DFT results

r²SCAN+rVV10 gives GaAg<sub>5</sub> (space group C2/m, monoclinic) a bulk modulus K of 109 GPa.
r²SCAN+D4 gives AlGeTe (space group R-3m, rhombohedral) a bulk modulus K of 30 GPa.
r2SCAN predicts that SnGe<sub>2</sub>O<sub>6</sub> (space group C2, monoclinic) has a bulk modulus K of 32 GPa.
r²SCAN+rVV10 gives PbDy2Te4 (space group P2/m) a bulk modulus K of 38 GPa.
r2SCAN predicts that RhSr<sub>2</sub>O<sub>4</sub> (space group I4<sub>1</sub>/acd, tetragonal) has a bulk modulus K of 134 GPa.
r2SCAN predicts that Rh<sub>4</sub>NiGe<sub>2</sub> (space group R-3m, rhombohedral) has a bulk modulus K of 208 GPa.
r²SCAN+rVV10 predicts that SbTeSe<sub>4</sub> (space group P-1, triclinic) has a bulk modulus K of 19 GPa.
r2SCAN predicts that ordered Zr<sub>0.9375</sub>Ti<sub>0.0625</sub>Si (space group Cm, monoclinic) has a bulk modulus K of 149 GPa.
r²SCAN+rVV10 gives Ru<sub>2</sub>La<sub>3</sub>Ge<sub>4</sub> (space group C2/m, monoclinic) a bulk modulus K of 94 GPa.
r2SCAN predicts that Al<sub>2</sub>Zr<sub>3</sub>N (space group P4<sub>1</sub>32, cubic) has a bulk modulus K of 149 GPa.
r²SCAN+U predicts that GaFeLa<sub>2</sub>O<sub>6</sub> (space group P2<sub>1</sub>/c, monoclinic) has a bulk modulus K of 178 GPa.
r2SCAN gives Ir<sub>4</sub>Co (space group I4/m, tetragonal) a bulk modulus K of 332 GPa.
r2SCAN gives CrNb<sub>2</sub>B<sub>2</sub> (space group P4/mbm, tetragonal) a bulk modulus K of 267 GPa.
r2SCAN gives cation-ordered orthorhombic TiZnN<sub>2</sub> a bulk modulus K of 171 GPa.
r2SCAN gives Ga<sub>3</sub>Fe<sub>5</sub> (space group Cmmm, orthorhombic) a bulk modulus K of 145 GPa.
r2SCAN predicts that Sn<sub>2</sub>Ga<sub>6</sub>Co (space group P-62m, hexagonal) has a bulk modulus K of 67 GPa.